Calculated properties

(101) surface of α-cristobalite SiO2 with a single-silanol density of 4.9 nm⁻², C atom (in C4H13N2OSi; bonded to 3 H and N; one of 4 alike) of the adsorbed product of the step O-SiH(NMe2)2* + H2O2 → O-Si(NMe2)2(OH)* + H2O (earlier: SiH(NMe2)3 binds at O-H and loses NMe2 as HNMe2), coverage 0.61 per nm²
functional: r²SCAN+rVV10
remark: the product may have lower forms
shortest C–H bond length: 1.09 Å
longest C–H bond: 1.10 Å
r(C-N): 1.46 Å
vertical position with respect to the top non-H surface atom prior to adsorption: 2.4 Å